{"compound": "CdTe", "method": "DFT (PBEsol)", "formation energy from the elements [eV/atom]": -0.4, "measured": "formation enthalpy = -22.1 kcal/mol, or -0.479 eV/atom (zincblende)"}
{"compound": "Mg3FeSi2O8", "space_group": "#26", "method": "WC", "net magnetic moment μ [μ_B/atom]": 0.3}
{"compound": "BiSbS3", "system": "Mg_Bi center in a sheet, 1 out of 4", "method": "DFT (PBE)", "unit cell dimension a [Å]": 3.960, "cell length b [Å]": 6.822, "separation of the outermost nuclei along the surface normal [Å]": 6.527, "doped-site bond distance d_avg, averaged over the 6 nearest neighbours [Å]": 2.696, "per-atom area change ΔA/A_0 [%]": -1.721}
{"compound": "Si2CGe", "space_group": "#186", "method": "WC", "density of states within about 0.4 eV of the Fermi energy [states/eV per atom]": 0.198}
{"compound": "Al4HfZrC5", "space_group": "#160", "system": "V_C^{0} center (site 1 of 5), 33-atom cell, chemical potentials of the pure elements", "method": "DFT (PBE)", "remark": "doubtful: it includes the strain energy of another functional's geometry", "E_form [eV]": 0.8}
{"compound": "zinc-blende CdSe", "space_group": "F-43m", "system": "Te substituting for Se, 1 in 16", "method": "PET-MAD-S 1.6+D3(BJ) (machine-learned potential)", "substitutional energy [eV]": 0.5}
{"compound": "Nb4Co4Sn3Pb", "space_group": "#215", "system": "Bi_Sn center, 1 out of 6", "method": "DFT (PBE)", "remark": "doubtful: it includes the strain energy of another functional's geometry", "substitutional energy [eV]": 1.2}
{"compound": "ordered AlAs0.5P0.5(11-20) surface", "space_group": "#156", "system": "11.9 Å thick layer", "method": "LAK", "remark": "doubtful: it includes the strain energy of another functional's geometry", "E_surf [J m⁻²]": 0.9}